First-principles data

formula & case & theory & remark & result \\
\hline
amorphous ternary oxide containing indium and zinc in a mole ratio of 1 to 3 & O atom (neighbours Zn at 1.94 Å (which has 4 O), Zn at 2.05 Å (4 O), Zn at 2.07 Å (4 O), In at 2.30 Å (5 O); 2.68 Å from the defect) at an O vacancy (charge +1; the missing O was bonded to 2 In and 2 Zn; nearest metals Zn at 1.8 Å, Zn at 2.3 Å, In at 2.4 Å, In at 2.6 Å and Zn at 2.8 Å) & HSE06 on r²SCAN geometries & a learned potential made the glass; it may ionize in a larger cell; this form is never the stable one in HSE06 & local s spin magnetization inside the PAW sphere 0.009 electrons; p-electron spin moment of the atom within its PAW sphere 0.027 electrons \\
HfF$_4$(100) + 1 HfF$_4$ unit & reaction Hf* + 4 F* + 2 Hhfac(g) → HfF2(hfac)2(g) + 2 HF(g) at the added Hf atom (originally bonded to 6 F), periodic surface cell, 1.52 nm² in area & RPBE//r²SCAN+rVV10 & r2SCAN+rVV10 missed its lab check on which materials etch & ΔE$_{rxn}$ per atom removed (overall reaction) 0.20 eV \\